Computed values

CHGNet 0.3.0+D3(BJ) (machine-learned potential) gives MgAgP (Pnma) (-1.5% biaxial strain in the (001) plane) a volume of 16.7 Å³/atom.
SevenNet-0 (machine-learned potential) gives PtPdMn2 (C2/m) (remark: not the ground state) an energy of formation of -0.02 eV/atom.
PBE gives Mg3Al2N4 (C2/c) (uniaxial strain ε = -1.5% along [001]) a longest distance from Al to its first shell of neighbours of 1.949 Å and a mean transverse strain of 0.407 %.
PBE gives LaPt2Zn (P63/mmc) (remark: doubtful: the average over energy may be far from the value at the Fermi level itself, and can even change the other way) a density of states within about 0.4 eV of the Fermi level of 0.456 states/eV per atom.
PBE predicts that Ba2ZrPbO6 (P4/mmm) (biaxially strained by -3% in the (001) plane) has a strain normal to the (001) plane of 1.908 %.
PET-OMat-S (machine-learned potential) predicts that diruthenium phosphide (Fm-3m) has a bulk modulus of 232 GPa.
LDA predicts that ZrTaCSi (R3m) has a density of states within about 0.2 eV of the Fermi level of 0.646 states/eV per atom and a mean Fermi velocity of 4.018 10⁵ m/s.
MACE-MPA-0 (machine-learned potential) predicts that a 2D slab of boron nitride (strained +0.75% along both in-plane axes) has an energy relative to the unstrained cell of 2.492 meV/atom and a mean in-plane stress, positive in tension of 1.934 N/m.
PBE predicts that CsLiTa2O6 (Amm2) has an energy of formation of -2.52 eV/atom.
LDA (VWN) gives MnFe7 (Cmmm) a net moment of 1.91 μB/atom.
CHGNet 0.3.0 (machine-learned potential) gives ScPb2TaO6 (Pmm2) (-2% biaxial strain in the (001) plane) an energy relative to the unstrained cell of 8.233 meV/atom and a mean in-plane stress, positive in tension of -4.658 GPa.
vdW-DF-cx gives WMoS2Se2 (Pm) (remark: doubtful: it includes the strain energy of another functional's geometry) an energy of formation of -0.84 eV/atom.
r2SCAN gives Cu2ScGaO4 (P-3m1) a bulk modulus of 159 GPa.
PBE gives Cu4TiS4 (I-42m) a mean electron mass of 0.80 m_e.
LDA predicts that Mn2AgAl (P4/mmm) (ISPIN = 1) has a volume of 12.5 Å³/atom.
SevenNet-0 (machine-learned potential) gives InCuO (Cmme) (remark: without LO-TO splitting) a top optical phonon of 662 cm-1.